First-principles data

bare Ta(110), surface Ta atom (bonded to 10 Ta, and to C of the adsorbate; level with the adsorbate-free surface's top heavy atom) beside the adsorbed product of the step GaMe3 → GaMe2* + Me*, coverage 0.81 per nm²
functional: PBEsol ΔSCF on r2SCAN+rVV10 geometries
remark: its lab check passed, but had no case like this; the product may have lower forms
Ta 4f7/2 BE (vs. E<sub>F</sub>, one-point calibration to experiment): 22.03 eV
Ta 4f7/2 chemical shift referenced to the substrate's own Ta 4f7/2 line: 0.46 eV

distorted, bare (100) slab of cubic TaN, surface Ta atom (bonded to 5 N, and to Cl and Mo of the adsorbate; 0.4 Å below the adsorbate-free surface's top heavy atom; one of 2 alike) beside intact adsorbed MoCl5, areal coverage of 0.65 per square nanometer
functional: RPBE ΔSCF on r2SCAN+rVV10 geometries
remark: its lab check passed, but had no case like this; the thin slab distorts; the surface is metastable, as it has a lower form; may be in another magnetic state; the slab is probably too thin, so it may be 0.4 eV off; its calibration, in a metal, may not carry over
Ta 4f7/2 BE (vs. E<sub>F</sub>, one-point calibration to experiment): 23.96 eV

β-Si3N4(0001) with 6.0 F and 6.0 NH per nm², Ta atom (bonded to 5 Cl, and to F of the surface) of intact adsorbed TaCl5, coverage 0.67 per nm²
functional: PBEsol ΔSCF on r2SCAN+rVV10 geometries
remark: its lab check passed, but had no case like this; its calibration, in a metal, may not carry over; less sure, as electrons probably drifted into a level that the hole pulls down; less sure for a transition metal in a compound
Ta 4f7/2 binding energy (referenced to the vacuum level of the adsorbate-free surface, calibrated to one measured line): 32.15 eV

Ge(100)-(2×1), with one OH and one H on each dimer, and every OH on the same side of the row, Ta atom (in C8H24N4Ta; bonded to 4 N, and to O of the surface) of the adsorbed product of the step O-H* + Ta(NMe2)5 → O-Ta(NMe2)4* + HNMe2, coverage 0.78 per nm²
functional: HSE06 ΔSCF on r2SCAN+rVV10 geometries
remark: its lab check passed, but had no case like this; its calibration, in a metal, may not carry over; the product may have lower forms; less sure for a transition metal in a compound
Ta 4f7/2 binding energy (referenced to the vacuum level of the adsorbate-free surface, calibrated to one measured line): 29.15 eV